a Si dangling bond (backed by three C) with added S near the interface of nitrided SiO2 on the polar faces of 4H-SiC (depth 0.7 Å into 4H-SiC measured from interface 1, the (0001) Si face of 4H-SiC facing nitrided SiO$_2$) was studied in hybrid DFT (HSE06) (remark: one site in one model; the passivant also bonds to other atoms), where its M$_{tot}$ (spin) for charge state +1 equals 0.00 Bohr magnetons, its nearest-neighbor distance of the S atom, to N, charge state +1 equals 1.839 Å and its q$_{IAO}$(S), charge state +1 equals 0.05 e.
Within hybrid DFT (HSE06), Al$_2$SiO$_5$/GaN(0001) interface with a nearby oxygen vacancy (5.0 Å deep in amorphous Al$_2$SiO$_5$, from the Ga-face GaN(0001) interface (no. 1), at a site with bonds to 2 Al and 1 Si) (remark: one site in one model) is found to have a M$_{tot}$ (spin) for charge state 0 of 0.00 Bohr magnetons and a smallest Si-Al spacing across the vacancy for defect charge 0 of 2.40 Å.
a missing oxygen atom near the interface of o-HfO$_2$(100) on a-SiO$_2$ (a-SiO$_2$ side, 0.6 Å from interface 1, local coordination 1 Hf + 1 Si) was studied in hybrid DFT (HSE06) (remark: one site in one model; the carrier is trapped on other atoms nearby), where its M$_{tot}$ (spin) for charge state -2 equals 0.00 Bohr magnetons and its smallest Si-Hf spacing across the vacancy for defect charge -2 equals 4.78 Å.
Within hybrid DFT (HSE06), Al_In near the a-Al$_2$O$_3$/a-In$_3$GaZn$_2$O$_8$ interface (interface 1, depth 2.3 Å into a-In$_3$GaZn$_2$O$_8$, 5 oxygen neighbors) (remark: one site in one model) is found to have a M$_{tot}$ (spin) for charge state +1 of 1 Bohr magnetons, a nearest-neighbor distance of the Al atom, to O, charge state +1 of 1.769 Å, a q$_{IAO}$(Al), charge state +1 of 1.22 e and a maximum on-site spin moment from Hirshfeld partitioning, on O, charge state +1 of 0.55 Bohr magnetons.
N on Si's site with added H near the interface of SiO2 on Si(001) (model 2) (0.8 Å into the amorphous SiO2 from interface 1) was studied in hybrid DFT (HSE06) (remark: one site in one model), where its M$_{tot}$ (spin) for charge state -1 equals 1 Bohr magnetons and its maximum on-site spin moment from Hirshfeld partitioning, on N, charge state -1 equals 0.65 Bohr magnetons.